{"formula": "rhombohedral Al2BiTe2", "sg": "R-3m", "xc": "r2SCAN+D4", "ΔEf [eV per atom]": -0.33}